DFT results

With PBEsol, we obtain for GdAgS2 (space group No. 109) a heat of formation of -1.33 eV atom⁻¹. With GAM, we obtain for MgTa2B6 (space group P6/mmm) a heat of formation of -0.58 eV atom⁻¹. With r2SCAN+rVV10, we obtain for HfScIr2 (space group No. 221) a heat of formation of -1.04 eV atom⁻¹. Calculations on MoCoGe (space group Pnma) with MACE-MPA-0 (machine-learned potential) yield a heat of formation of -0.18 eV atom⁻¹. Calculations on RhCu5 (space group No. 164) with TM (remark: doubtful: it includes the strain energy of another functional's geometry) yield a heat of formation of 0.03 eV atom⁻¹. Calculations on Pb3BeSSe3 (space group No. 8) with LDA (remark: doubtful: it includes the strain energy of another functional's geometry) yield a heat of formation of -0.47 eV atom⁻¹. Calculations on LaRhSi2 (space group No. 63) with PET-OMat-S (machine-learned potential) yield a heat of formation of -0.94 eV atom⁻¹. Calculations on HfZrTaSe6 (space group No. 156) with LDA (remark: doubtful: it includes the strain energy of another functional's geometry) yield a heat of formation of -1.15 eV atom⁻¹. With PET-OMAD-S (machine-learned potential), we obtain for Pb5Ge6C (space group No. 6) (remark: doubtful: it relaxed to a cell whose proportions differ from the given one's by over 8%) a heat of formation of 0.34 eV atom⁻¹. With PBEsol, we obtain for Ba2Pd6GaAs (space group No. 166) a heat of formation of -0.63 eV atom⁻¹. Calculations on PbCr2O5 (space group No. 11) with rMS-RPBEl (remark: not the ground state; doubtful: it includes the strain energy of another functional's geometry) yield a heat of formation of -1.48 eV atom⁻¹. Calculations on MnSn2 (space group P4/mmm) with LDA (remark: not the ground state; doubtful: it includes the strain energy of another functional's geometry) yield a heat of formation of 0.26 eV atom⁻¹. In the lab, MnSn2 (tetragonal, I4/mcm) shows a formation enthalpy of -27.4 kJ/mol (298 K).